Crystal, System, Theory, Remark, E_B(Al 2p3/2) − E_B(substrate Al 2p3/2) [eV], "Al 2p3/2 XPS shift due to initial-state effects, measured from the substrate's own peak [eV]", Final-state relaxation term in BE(Al 2p3/2) − BE(substrate Al 2p3/2) [eV]
clean α-Al₂O₃(0001), "surface Al atom (bonded to 3 O, and to Cl of the adsorbate; 0.4 Å above the adsorbate-free surface's top heavy atom; one of 3 alike) beside reacted NbCl5 (split into Cl4Nb (on Al and O) and Cl (on Al)), surface coverage 0.73 nm⁻²", r2SCAN ΔSCF on r2SCAN+rVV10 geometries, "its lab check passed, but had no case like this; other products may be lower", 0.32, 0.13, 0.19